Computed values

- Pd8Zr33N30 (space group R32, no. 155): DFT (r2SCAN) calculated density 7.80 g cm⁻³, energy above the lowest-energy combination of other phases 75 meV/atom, cohesive energy E_c 6.83 eV atom⁻¹, density of states at the Fermi energy 0.32 per eV per atom